DFT results

| crystal | system | theory | electron mobility in the photodiode [cm²/(V s)] | hole drift mobility in the photodiode [cm²/(V s)] |
|---|---|---|---|---|
| ilmenite CdSnO3 | wavelength: 355, thickness: 2000, diameter: 80, bias: 5, gap: HSE06, bands: semilocal | AMSET (on r²SCAN's bands) | 241.2 | 5.2 |